Relaxed structures from a DFT study of a regular Al-O bond near the interface of Al2O3 on cation-terminated In0.5Ga0.5As(001)

They can include metastable forms and reference structures, such as a clean host or a free molecule. Learned potentials proposed many of the starting structures, and made any amorphous part.

A reaction's end (Al58As48ClGa28H3In28O98), relaxed in HSE06:
264
Lattice="11.849 0 0 0 11.7451 0 0.4268 0.5867 31.418" pbc="T T T"
In 6.533 5.625 0.036
In 0.504 0.102 0.072
Ga 9.109 3.133 0.098
O 7.874 10.568 0.135
Ga 2.682 3.307 0.244
In 11.446 6.599 0.281
In 6.158 0.049 0.47
Ga 2.936 9.166 0.844
Ga 8.984 9.26 0.847
As 4.405 4.737 1.521
As 7.659 1.812 1.657
As 10.272 4.712 1.661
As 1.69 1.674 1.83
As 1.558 7.479 1.826
As 7.538 7.463 1.753
As 10.563 10.776 1.872
As 4.441 10.63 2.008
In 0.057 3.224 3.12
In 5.941 3.268 3.079
Ga 9.036 0.37 3.214
Ga 3.117 6.091 3.181
Ga 8.901 6.08 3.243
In 6.012 8.966 3.284
In 0.095 9.123 3.312
Ga 3.021 0.354 3.392
As 1.688 4.652 4.62
As 7.639 10.555 4.612
As 4.471 1.812 4.711
As 10.317 1.851 4.705
As 7.526 4.643 4.683
As 4.344 7.603 4.723
As 10.309 7.587 4.666
As 1.688 10.562 4.784
In 6.041 0.259 6.119
In 11.894 0.328 6.149
Ga 3.038 3.237 6.14
In 0.1 6.142 6.106
Ga 8.963 9.094 6.116
Ga 8.925 3.245 6.172
In 5.985 6.152 6.156
Ga 3.033 9.097 6.216
As 1.662 1.782 7.608
As 7.577 1.757 7.623
As 4.383 4.698 7.614
As 10.323 4.712 7.601
As 1.645 7.622 7.625
As 7.575 7.658 7.595
As 4.421 10.581 7.622
As 10.306 10.573 7.59
Ga 8.955 6.192 9.047
Ga 3.026 0.307 9.063
Ga 8.951 0.293 9.066
In 5.965 3.227 9.078
In 11.904 3.237 9.082
Ga 3.032 6.167 9.069
In 5.988 9.106 9.098
In 11.886 9.107 9.063
As 10.311 1.755 10.54
As 1.654 4.728 10.525
As 7.555 4.744 10.503
As 4.391 7.617 10.548
As 10.314 7.632 10.542
As 1.624 10.595 10.512
As 7.579 10.594 10.54
As 4.376 1.766 10.552
Ga 8.92 3.271 11.936
Ga 2.976 9.099 11.938
In 6.01 0.337 12.018
In 11.896 0.293 12.036
Ga 2.998 3.257 11.982
In 11.944 6.193 12.016
Ga 8.93 9.105 11.976
In 6.001 6.185 12.055
As 10.302 4.715 13.399
As 4.357 10.553 13.353
As 1.596 1.851 13.462
As 7.572 1.874 13.459
As 4.376 4.688 13.472
As 1.631 7.707 13.504
As 7.601 7.687 13.508
As 10.272 10.54 13.468
Ga 3.036 0.327 14.748
Ga 8.907 0.329 14.849
Ga 2.999 6.167 14.889
Ga 9.017 6.184 14.914
In 5.92 9.162 14.9
In 11.746 3.233 14.969
In 5.976 3.3 15.025
In 11.799 9.077 15.02
As 1.609 10.71 16.221
As 4.445 1.555 16.327
As 1.499 4.797 16.311
As 7.372 10.837 16.297
As 7.788 4.679 16.384
As 4.5 7.522 16.377
As 10.298 1.59 16.46
As 10.325 7.555 16.608
Ga 2.743 2.935 17.347
Ga 2.911 9.027 17.397
Ga 8.714 9.216 17.49
In 6.532 6.48 17.786
In 0.324 0.457 17.982
Ga 8.851 2.799 18.04
O 1.528 7.995 18.155
In 6.08 0.485 18.325
In 0.332 6.274 18.256
O 7.342 8.271 18.381
O 1.496 2.088 18.502
Cl 6.035 3.412 18.498
O 3.4 3.926 18.796
H 2.746 4.636 18.938
O 7.961 1.374 18.994
H 9.564 3.758 19.034
O 2.872 10.004 19.086
O 8.793 10.181 19.155
O 3.613 6.203 19.515
Al 1.415 8.987 19.586
O 4.304 0.787 19.651
O 0.854 4.619 19.709
Al 4.737 4.864 19.673
O 5.762 10.359 19.71
O 6.178 5.961 19.801
Al 7.235 9.355 19.788
O 11.577 9.331 19.884
O 11.678 11.758 19.942
Al 1.239 2.922 20.04
Al 10.245 10.625 20.159
Al 4.053 10.828 20.152
O 11.759 6.912 20.424
Al 8.089 1.384 20.804
Al 4.409 2.126 20.844
O 11.557 2.495 20.828
O 6.326 2.051 21.038
Al 3.211 6.835 21.013
O 2.277 8.282 20.955
O 9.661 0.47 21.177
O 2.648 2.828 21.162
O 4.811 3.94 21.232
Al 0.521 5.491 21.187
O 7.247 8.257 21.22
Al 11.064 8.317 21.348
Al 6.276 6.737 21.384
O 9.666 9.522 21.438
O 8.628 3.049 21.508
Al 11.494 0.831 21.649
O 3.209 10.586 21.787
Al 10.369 3.257 21.939
Al 6.816 3.618 21.924
O 2.193 5.639 21.923
O 4.633 6.944 22.045
O 7.451 11.829 21.987
O 11.038 4.886 22.204
O 4.382 1.054 22.321
O 6.981 5.392 22.344
O 1.304 0.878 22.43
Al 3.083 4.082 22.428
O 9.951 7.361 22.473
Al 8.56 8.54 22.508
Al 2.198 9.212 22.458
O 0.392 9.003 22.565
Al 6.098 1 22.682
Al 9.074 11.453 22.86
Al 2.884 11.992 22.931
O 10.942 11.418 23.063
O 11.075 2.302 23.257
O 6.603 2.658 23.399
Al 10.363 5.995 23.471
O 1.654 3.744 23.61
O 4.231 4.734 23.639
O 2.923 8.073 23.629
O 8.641 9.916 23.704
Al 1.104 2.047 23.803
Al 3.875 6.547 23.792
O 7.649 7.647 23.827
Al 11.872 10.196 23.834
O 8.918 1.144 23.985
Al 7.385 5.934 24.014
O 1.885 10.337 24.049
O 9.036 5.136 24.225
O 2.828 1.271 24.409
O 11.815 6.335 24.444
O 6.286 12.163 24.434
Al 7.417 1.753 24.645
Al 1.243 5.088 24.743
O 5.305 6.767 24.779
Al 10.378 1.675 24.927
Al 8.227 8.898 25.113
Al 2.47 8.961 25.087
Al 5.091 4.695 25.232
O 6.867 4.779 25.238
O 2.71 5.896 25.241
O 12.148 1.469 25.258
O 11.095 9.535 25.258
O 6.41 9.514 25.414
O 9.524 7.54 25.558
Al 8.598 4.132 25.728
Al 11.46 7.75 25.703
O 10.297 3.355 25.8
Al 3.751 1.477 25.912
Al 5.449 8.13 25.918
Al 6.153 11.195 25.909
O 4.666 3.055 25.962
O 7.898 2.515 26.098
O 1.311 8.295 26.195
O 3.786 8.759 26.21
O 9.81 0.492 26.309
O 1.09 4.304 26.326
O 4.648 11.821 26.56
O 8.651 9.682 26.696
Al 10.343 10.495 26.707
Al 0.798 1.054 26.86
O 4.588 5.366 26.923
Al 2.68 5.102 27.027
O 2.451 1.492 27.149
Al 11.475 3.663 27.107
Al 9.432 6.647 27.07
O 11.196 6.569 27.061
O 6.633 7.457 27.099
O 12.159 11.176 27.063
O 7.014 12.043 27.247
O 8.777 5.041 27.264
Al 8.523 1.278 27.402
Al 2.656 8.099 27.593
Al 4.907 3.676 27.73
O 11.605 2.071 27.889
O 1.976 6.457 27.977
Al 7.688 8.828 28.041
Al 5.653 6.327 28.142
O 3.158 3.818 28.218
O 10.877 9.461 28.222
O 4.221 7.569 28.395
O 6.12 9.694 28.449
Al 5.465 12.135 28.37
O 4.963 2.11 28.471
O 6.318 4.614 28.478
Al 12.169 6.208 28.456
O 8.921 7.461 28.479
O 8.847 2.674 28.555
Al 0.419 10.423 28.62
Al 8.056 4.221 28.732
O 11.797 4.5 28.695
O 2.017 9.536 28.673
Al 3.133 1.973 28.776
O 9.278 12.065 28.862
Al 10.616 1.407 29.247
O 3.769 11.918 29.157
Al 5.24 8.561 29.429
Al 10.044 8.478 29.464
O 8.494 9.508 29.512
O 11.503 7.198 29.683
O 11.805 11.774 29.723
O 6.21 7.102 29.763
Al 3.078 10.483 29.752
Al 8.098 11.156 29.791
O 6.549 12.034 29.848
O 1.761 2.137 29.927
Al 0.671 3.534 30.031
O 8.341 4.751 30.448
O 10.923 2.683 30.576
O 4.217 9.379 30.575
H 4.158 3.238 30.698
O 1.518 4.651 31.071
O 10.47 8.783 31.194
O 2.176 10.78 31.228
